Calculated properties

formula; case; theory; remark; stable charge state for EF from EV to EC in In0.5Ga0.5As [e]
near-interface As dangling bond back-bonded to one Al, one Ga and one In in Al2O3/As-terminated In0.5Ga0.5As(001); depth 1.1 Å in the In0.5Ga0.5As, upper As-terminated (001) face against Al2O3, interface 1; DFT-HSE06; "one site in one model; shallow levels aren't counted"; 1